Calculations on Mg32MnRh31Si32 [Cm] with DFT-r2SCAN yield a mean atomic volume of 15.3 Å^3/atom.
With r²SCAN+rVV10, we obtain for Cs2 Pd3 Se4 [Fmmm, no. 69] a bulk modulus K of 26 GPa.
With DFT-r2SCAN, we obtain for the (111) surface of Cd2SiO4 [Fddd] a valence band maximum below the vacuum level of 5.36 eV.
With DFT-r2SCAN, we obtain for Mg4Al3Cr4AsS16 [P2/m] a G of 36 GPa and a Young's modulus of elasticity of 95 GPa.
Calculations on Ag1 P1 Pt1 S2 [P2_1/c, no. 14] with DFT-HSE06 yield a formation energy from the elements of -0.40 eV atom⁻¹.
With DFT-r2SCAN, we obtain for the (010) surface of CuCd2InS4 [Cm] an E_surf of 0.43 J m⁻².
Calculations on the (11-21) surface of β-Nb2N [P-31m] with DFT-PBEsol yield an E_surf of 2.54 J m⁻².
Calculations on S in an interstitial position in Mg2As2O7·2H2O [P2_1/c, no. 14] with DFT-r2SCAN yield a partial atomic volume of a single added S atom of 19.7 Å³ and a total magnetic moment of the cell with one extra S atom relative to the pristine cell of 0.00 Bohr magnetons.
With QSGW with the vertex, we obtain for In5 P3 Te3 [Pmm2, no. 25] a vertex-corrected QSGW band gap of 0.56 eV and a smallest direct gap in vertex-corrected quasiparticle self-consistent GW of 0.56 eV.
Calculations on Ni1 O1 Zr3 [Cmcm, no. 63] with DFT-r2SCAN yield a density ρ of 7.21 g/cm^3, a ΔE vs. competing phases of -25 meV per atom, an energy of cohesion of 6.31 eV atom⁻¹ and a total DOS at the Fermi energy of 0.63 per eV per atom.
Calculations on trirutile zinc tantalate (110) (atoms: as cut, against: SiC) with DFT-r2SCAN yield a depth of the valence band maximum below the vacuum level in semilocal DFT of 8.36 eV, a χ (semilocal DFT) of 4.91 eV, a conduction band offset relative to cubic SiC (semilocal DFT) of -0.43 eV, a non-hybrid VBO (depth of the VBM below that of cubic SiC) of 2.16 eV and a lowest energy barrier for electron or hole injection from cubic SiC at the semi-local level of -0.43 eV.
Calculations on Ag1 Pd3 S4 (101) [P4_2/m, no. 84] with DFT-r2SCAN yield a work function φ of 5.48 eV.
With r²SCAN+rVV10, we obtain for Nb3 S4 (10-10) [P6_3/m, no. 176] an E_surf of 0.97 J m⁻².
With DFT-r2SCAN, we obtain for the (001) surface of Zr2Ti2C3 [C2/m] (remark: on (001), O next to Ti and Zr, H to Zr) a ΔE‡_diss(H2O*, r²SCAN) of 0.01 eV and an ETS for H2O dissociation in r2SCAN of -1.088 eV.
Calculations on a neutral Ni vacancy defect in Ni5 O8 [R-3m, no. 166] with r²SCAN+U yield a net magnetic moment of the vacancy supercell relative to the pristine supercell of 0.00 Bohr magnetons.
Calculations on Ag1 Au7 [Fm-3m, no. 225] with DFT-r2SCAN yield a net magnetization of 0.00 μB/atom.
Calculations on Hf4 N21 Y16 [P-4, no. 81] (non-spin-polarized) with DFT-r2SCAN yield a mean atomic volume of 14.1 Å^3/atom.
Calculations on Sn3Sb4 [R-3m] with r²SCAN+rVV10 yield a G of 27 GPa and a Young's modulus of elasticity of 68 GPa.
With r²SCAN+rVV10, we obtain for rock-salt cobalt(II) oxide a density ρ of 6.64 g/cm^3 and an energy of cohesion of 5.03 eV atom⁻¹. When it is measured, the density is 6.43 g/cm³ (cubic) and the cohesive energy is 911.8 kJ/mol (298 K).
With HSE06 with spin-orbit coupling where it matters, at 300 K, we obtain for CuAu-I ordered In0.5Ga0.5As a density of states effective mass of holes calculated with the HSE06 hybrid functional of 0.27 m_0.
With r²SCAN+U, we obtain for Al1 O3 V1 (100) [R-3, no. 148] (remark: with the H2O split) an adsorption energy of H2O at a cation site of -1.43 eV and an adsorption energy difference (H2O minus NH3) at a metal or metalloid cation site of -0.08 eV.
Calculations on Mn2 Mo1 P12 [C2/c, no. 15] with DFT-r2SCAN yield a net magnetization of 0.00 μB/atom.
With DFT-r2SCAN, we obtain for Co4 Nb1 Zr1 [F-43m, no. 216] a minimum site-exchange energy of two unlike atoms of -0.49 eV.
With r²SCAN+rVV10, we obtain for C1 La1 Mn1 [P4_2/nnm, no. 134] a net magnetization of 0.00 μB/atom.
With the study of adsorption in HSE06 (starting from r²SCAN's structures), we obtain for Fe1 La1 O4 Sr1 (001) [P4/nmm, no. 129] an adsorption energy E_ads of OH calculated with the HSE06 hybrid functional of 1.49 eV.
With DFT-r2SCAN, we obtain for interstitial Li in ZnBe3O4 [I-42m] (remark: with one Be atom pushed out of its site, may include the filling of a band) an Eb of one added Li atom of -3.33 eV and an insertion voltage for a single Li atom of -3.33 V.
Calculations on Ag2 Sn1 Sr2 [C2/c, no. 15] with DFT-r2SCAN yield a density ρ of 6.09 g/cm^3, a ΔE vs. competing phases of 10 meV per atom, an energy of cohesion of 3.00 eV atom⁻¹ and a total DOS at the Fermi energy of 0.16 per eV per atom.
With the study of a defect in DD-RSH-CAM (with r²SCAN's lattice and size correction), we obtain for H in an interstitial position in tin disulfide [Fd-3m, no. 227] a depth of the defect donor level below the conduction band edge (DD-RSH-CAM functional) of 0.25 eV, a DD-RSH-CAM acceptor transition level of the defect relative to the valence band maximum of 2.36 eV, a DD-RSH-CAM depth of the defect's deepest level from the nearer band edge of 0.25 eV and a DD-RSH-CAM formation energy of H_i⁺ at the VBM referenced to H2 gas of -0.86 eV.
With DFT-r2SCAN, we obtain for Cs1 Li1 O4 Zn3 (100) [Cm, no. 8] (remark: may be polar) an E_surf of 0.54 J m⁻².
With r²SCANh, we obtain for a neutral N vacancy defect in aluminum nitride a net magnetic moment of the vacancy supercell relative to the pristine supercell of 1 Bohr magnetons.
With DFT-r2SCAN, we obtain for Co8 Mn1 Y3 [R-3m, no. 166] a weighted surface energy γ̄ (Wulff shape) of 1.664 J m⁻², a largest {hkl} Wulff area fraction of 30 %, a flatness of the minimum-surface-energy crystal shape of 1.04, an elongation ratio of the Wulff shape of 1, a sphericity of the Wulff shape of 0.96 and a formation energy of a 5-nanometer particle of 0.097 eV atom⁻¹.
Calculations on Ir1 Si1 Y1 [Pnma, no. 62] with DFT (LDA) yield a formation energy from the elements of -1.12 eV atom⁻¹.